Calculated properties

- MgPt<sub>5</sub> in Cmmm, orthorhombic, +0.75% uniaxial strain along [100]: EAM (force field) volume 15.5 Å³/atom
- CaSc2AlO in P4/mmm: SevenNet-0 (machine-learned potential) bulk modulus 87 GPa
- Ba<sub>2</sub>Al<sub>3</sub>GaO<sub>8</sub> in P1, triclinic: GGA-PBEsol bulk modulus 85 GPa
- Cu2InSnSb2 in R3m: OFR2 (remark: doubtful: it relaxed to a cell whose proportions differ from the given one's by over 8%) volume 22.3 Å³/atom
- Ba<sub>2</sub>NiPdO<sub>6</sub> in P3m1, trigonal: DFT-LDA calculated band gap 0.94 eV
- ScAgSSe in R3m, rhombohedral: optB88-vdW volume 22.5 Å³/atom
- Li<sub>2</sub>PbGeSe<sub>3</sub>S in Cm, monoclinic: MS0 volume 23.7 Å³/atom
- LiAgCaPbBr<sub>6</sub> in R3, rhombohedral: rSCAN electron effective mass 0.96 m_e
- KInC<sub>2</sub>O<sub>6</sub> in R-3, rhombohedral, -0.8% biaxial strain in the (0001) plane: HISS calculated smallest direct gap 7.353 eV, energy relative to the unstrained cell 0.660 meV/atom, mean in-plane stress, positive in tension -0.971 GPa
- NaSr<sub>2</sub>AsO in P4/mmm, tetragonal: WC calculated band gap 0.50 eV
- Mg<sub>2</sub>CdZnSe<sub>3</sub>S in Amm2, orthorhombic: r²SCAN+D3(BJ)-ATM hole mass (harmonic mean over directions) 0.440 m_e
- Al<sub>3</sub>P<sub>2</sub>As in Pmm2, orthorhombic: PET-OMAD-S (machine-learned potential) shear modulus (Hill average) 39.97 GPa, Young's modulus (Hill average) 102.4 GPa, Poisson's ratio (Hill average) 0.281, Vickers hardness (empirical estimate) 6.036 GPa, longitudinal speed of sound in a polycrystal 6.797 km/s, transverse speed of sound in a polycrystal 3.752 km/s